First-principles data

* beta-Si₃N₄, boron-on-silicon substitution complexed with a carbon-on-silicon substitution (BSi–CSi), charge +1, spin 1, about Cs symmetry, nucleus: N with 1 B at 1.57 Å and 2 Si at 1.73 Å, 2.45 Å from the atom with the most spin, mean of 2 alike: DD-PBE0 on HSE06 geometries isotropic part of the nitrogen-14 hyperfine tensor 6.05 MHz, b(¹⁴N) in A∥ = a + 2b 2.73 MHz, ¹⁴N nuclear quadrupole coupling constant -2.20 MHz, spin-up minus spin-down electron count in the atom's Voronoi cell 0.094 electrons